Simulation summary

We ran DFT (r2SCAN) on Ba2AlGa3Se8 (Pm) and found that its transverse speed of sound in a polycrystal is 1.919 km/s and its elastic Debye temperature is 205.9 K.
We ran hybrid DFT (HSE06) on KTl2TaSe4 (I-42m) and found that its calculated widest gap near the Fermi level is 2.934 eV and its calculated gap between filled and empty levels is 2.934 eV.
We ran hybrid DFT (HSE06) on the (010) surface plane of CsLiCd3O4 (Cm, No. 8) (t_film = 3.7 Å) and found that its electron affinity is 1.58 eV.
We ran hybrid DFT (HSE06) on a neutral vacancy on the Ge sublattice (V_Ge) (site 9 of 9) in ordered Sn0.375Ge0.5625Si0.0625 (Cm, No. 8) (32 atoms per supercell) and found that its density of states within about 0.4 eV of the Fermi level is 0.179 states/eV per atom.
When V2SnPtS7Te (Cm, No. 8) is calculated with DFT (LDA) (remark: doubtful: it includes the strain energy of another functional's geometry), the energy of mixing from Sn3PtS7Te and V3PtS7Te in the R3m structure is 37.27 meV/atom.
We ran PET-OMat-S (machine-learned potential) on Ag on the Rh site (Ag_Rh) in Rh6B2Sn3Bi2 (P-62m, No. 189) (1-in-12 replacement) and found that its substitution energy is 1.54 eV.
We ran r2SCAN+rVV10 on vanadium on the Mo site (8-fold site) in Ti2Mo3 (R-3m, No. 166) (1-in-21 replacement) and found that its density of states within about 0.4 eV of the Fermi level is 0.951 states/eV per atom, its spin polarisation near the Fermi level is -1.96 % and its largest spin moment on one atom is 1.619 μB.
We ran SG4 on the (100) surface plane of Cs2CuBrCl6 (I4/mmm, No. 139) (t_film = 11.2 Å) and found that its ionization potential is 6.40 eV.
We ran HISS on the (100) surface plane of Fr5AuBr4 (I4/mmm, No. 139) (t_film = 10.3 Å) (remark: doubtful: it includes the strain energy of another functional's geometry) and found that its surface energy is 0.16 J/m2.
When a (010) slab of Co5Pt6Cu (thickness ≈ 11 Å, indexed as {110} in the underlying tetragonal cell, Fe substituted for the outermost Co) is calculated with HISS (remark: doubtful: the cells may be in different spin or electronic states, so their differences needn't come from the stated change), the largest spin moment on one atom is 3.709 μB.
We ran hybrid DFT (HSE06) on the (110) surface plane of ordered InTe0.5S0.5 (Pmn21, No. 31) (t_film = 12.5 Å) (remark: doubtful: it includes the strain energy of another functional's geometry) and found that its surface energy is 0.13 J/m2.
When HfTi2VSe8 (P2/m, No. 10) is calculated with BEEF-vdW (remark: doubtful: it includes the strain energy of another functional's geometry), the formation energy is -1.01 eV/atom.
When ordered Sr1.5Ca0.5SnO4 (Amm2, No. 38) is calculated with hybrid DFT (HSE06), the formation energy is -2.45 eV/atom.
We ran vdW-DF-cx on RbClF (I4/mmm, No. 139) (remark: doubtful) and found that its hole mass (harmonic mean over directions) is 3.613 m_e.
We ran PET-OMat-S (machine-learned potential) on K6Na6Bi3Sb (Cm, No. 8) and found that its bulk modulus is 12 GPa.
We ran PET-OMat-S (machine-learned potential) on Ni4Co8PdPt3 (P3m1, No. 156) and found that its volume is 12.3 Å³/atom.
When the (001) surface plane of PdNi (C2/m, No. 12) (t_film = 4.3 Å) is calculated with DFT (PBEsol), the magnetic moment is 0.54 μB/atom.
When N on the B site (N_B) in Cr2NiB2 (P4/mbm, No. 127) (1-in-16 replacement) is calculated with r2SCAN-L (remark: doubtful: it includes the strain energy of another functional's geometry), the substitution energy is 1.85 eV.
When ordered Mg0.4Cd0.6S0.2Se0.8 (R3m, No. 160) is calculated with LAK (remark: doubtful: it includes the strain energy of another functional's geometry), the formation energy is -1.09 eV/atom.
We ran SCAN+rVV10 on Ca4Mg3 (R-3, No. 148) and found that its density of states within about 0.4 eV of the Fermi level is 0.843 states/eV per atom.
When Al on the B site (Al_B) (3-fold site) in Ti3B4 (C2/m, No. 12) (1-in-20 replacement) is calculated with DFT (r2SCAN), the density of states within about 0.4 eV of the Fermi level is 0.361 states/eV per atom.
When the (001) surface plane of Sc2CrC2 (C2/m, No. 12) (t_film = 11.0 Å) is calculated with DFT (PBEsol), the work function is 3.38 eV.
When ordered Hf0.5Zr0.5NiGe (Pmn21, No. 31) is calculated with DFT (r2SCAN), the density is 9.626 g/cm³, the mean distance to the nearest neighbour is 2.511 Å, the lattice constant a is 3.863 Å, the lattice constant b is 6.520 Å, the lattice constant c is 7.293 Å and the mean distance from Hf to its 16 nearest neighbours is 3.035 Å.
We ran TM on the (100) surface plane of HfAuAg (P4/nmm, No. 129) (t_film = 5.1 Å) and found that its density of states within about 0.2 eV of the Fermi level is 0.732 states/eV per atom.